Computed values

formula  system  functional  remark  result
non-crystalline Ga-Zn oxide of metal composition Ga:Zn = 2:1  Ga atom (with a share of the trapped electrons; neighbours O at 1.87, 1.90 and 1.91 Å; nearest metal Ga at 2.41 Å; 2.29 Å from the defect) at interstitial H (charge -1; as a hydroxyl; nearest metals Ga at 2.3 Å, Zn at 2.5 Å, Ga at 2.7 Å, Zn at 2.8 Å and Ga at 2.9 Å)  LAK on r²SCAN geometries  such values missed their lab check; a learned potential made the glass; metals trap two of the electrons  C_Q(⁷¹Ga) -26.9 MHz; EFG tensor asymmetry 0.33
amorphous In-Ga oxide (In:Ga = 3:1)  Ga atom (bonded to 4 O; 3.59 Å from the defect) at an O vacancy (charge 0; the missing O was bonded to 2 In and 1 Ga; nearest metals In at 1.9 Å, In at 2.1 Å, Ga at 2.1 Å, In at 3.4 Å and In at 3.5 Å)  LAK on r²SCAN geometries  such values missed their lab check; a learned potential made the glass; it may ionize in a larger cell; the sign means little, as η is near 1  C_Q(⁷¹Ga) 16.7 MHz
non-crystalline Ga-Zn oxide of metal composition Ga:Zn = 1:2  Ga atom (bonded to 4 O; 3.80 Å from the defect) at an O vacancy holding two H (charge 0; as two H on metals; the missing O was bonded to 1 Ga and 3 Zn; nearest metals Zn at 2.0 Å, Ga at 2.2 Å, Zn at 2.3 Å, Zn at 2.3 Å and Ga at 3.3 Å)  HSE06 on r²SCAN geometries  such values missed their lab check; a learned potential made the glass  C_Q(⁷¹Ga) -15.6 MHz
non-crystalline In–Ga–Zn oxide with [In]:[Ga]:[Zn] = 1:3:2  Ga atom (bonded to 4 O; 3.91 Å from the defect) at an O vacancy (charge 0; the missing O was bonded to 1 In, 1 Ga and 2 Zn; nearest metals In at 1.5 Å, Zn at 1.8 Å, Ga at 2.0 Å, Zn at 2.5 Å and Ga at 3.6 Å)  HSE06 on r²SCAN geometries  such values missed their lab check; a learned potential made the glass  C_Q(⁷¹Ga) 8.6 MHz
non-crystalline Ga-Zn oxide of metal composition Ga:Zn = 5:1  Ga atom (bonded to 5 O at 1.86 to 2.06 Å), quenched, defect-free, sample ID 7  HSE06 on r²SCAN geometries  such values missed their lab check; a learned potential made the glass  C_Q(⁷¹Ga) -10.4 MHz
amorphous In-Ga-Zn oxide (In:Ga:Zn = 1:3:6)  Ga atom (bonded to 4 O; 3.49 Å from the defect) at an O vacancy (charge 0; the missing O was bonded to 1 Ga and 3 Zn; nearest metals Zn at 1.5 Å, Ga at 1.6 Å, Zn at 2.0 Å, Zn at 2.7 Å and Zn at 3.5 Å)  HSE06 on r²SCAN geometries  such values missed their lab check; a learned potential made the glass  C_Q(⁷¹Ga) 14.1 MHz
amorphous InGaZnO4 with a low mass density of 5.24 g cm⁻³  Ga atom (bonded to 5 O; 3.93 Å from the defect) at an O vacancy with one H 2.3 Å away (charge +1; as H on metal; the missing O was bonded to 1 In, 1 Ga and 1 Zn; the metals nearest to the vacant site are In at 2.1 Å, Zn at 2.4 Å, Ga at 3.3 Å, In at 3.5 Å and Zn at 3.7 Å)  r2SCAN meta-GGA  such values missed their lab check; a learned potential made the glass; includes a lasting rearrangement of the glass  C_Q(⁷¹Ga) 17.5 MHz; EFG tensor asymmetry 0.60
non-crystalline In–Ga–Zn oxide with [In]:[Ga]:[Zn] = 3:1:1  Ga atom (bonded to 4 O; to 5 O without the defect; 3.91 Å from the defect) at an O vacancy (charge 0; the missing O was bonded to 2 In and 2 Zn; nearest metals In at 1.6 Å, In at 1.8 Å, Zn at 2.3 Å, Zn at 2.5 Å and Zn at 3.2 Å)  r2SCAN meta-GGA  such values missed their lab check; a learned potential made the glass; includes a lasting rearrangement of the glass  C_Q(⁷¹Ga) -26.9 MHz; EFG tensor asymmetry 0.34